| crystal | system | method | remark | result |
|---|---|---|---|---|
| short-circuited Ru(0001)/Hf0.5Zr0.5O2(111)/Ru(0001) capacitor with a polar Pca2_1 film | 6 cation planes thick, ordered alloy, hcp Ru strained to fit the film, abrupt single-domain model, polarization counted from cubic fluorite, with Nb in place of the metal of the electrode's first plane at its top interface | PBEsol on r²SCAN+rVV10 geometries | not checked against measurements | Δ[(φ_n,top + φ_n,bottom)/2] between polarization states (up − down) 0.00 eV; areal energy difference ΔE/A (polarised up minus polarised down) 0.19 J/m2 |
| a shorted capacitor of polar (Pca21) Hf0.5Zr0.5O2 (111) between Pt(111) electrodes | 6 cation planes thick, ordered alloy, fcc Pt strained to fit the film, abrupt single-domain model, polarization counted from cubic fluorite, with 1/2 H added for each outermost cation at its top interface | TASK on r²SCAN+rVV10 geometries | not checked against measurements; an electrode reconstructed | Δ[(φ_n,top + φ_n,bottom)/2] between polarization states (up − down) 0.07 eV |
| a shorted capacitor of polar (Pca21) Hf0.5Zr0.5O2 (001) between N-ended TiN(111) electrodes | 8 cation planes thick, ordered alloy, rock-salt TiN strained to fit the film, abrupt single-domain model, polarization counted from cubic fluorite, with 1/2 O added for each outermost cation at its top interface | r²SCAN+rVV10 | not checked against measurements; an electrode reconstructed | Δ[(φ_n,top + φ_n,bottom)/2] between polarization states (up − down) -1.33 eV; areal energy difference ΔE/A (polarised up minus polarised down) 1.05 J/m2; top-electrode bias that makes the up and down polarization states degenerate, to first order -0.83 V |
| a shorted capacitor of polar (Pca21) ZrO2 (111) between Ru(0001) electrodes | 6 cation planes thick, hcp Ru strained to fit the film, abrupt single-domain model, polarization counted from cubic fluorite, with 1 O removed for each outermost cation at its top interface | LDA on r²SCAN+rVV10 geometries | not checked against measurements | Δ[(φ_n,top + φ_n,bottom)/2] between polarization states (up − down) -0.21 eV; areal energy difference ΔE/A (polarised up minus polarised down) 0.27 J/m2 |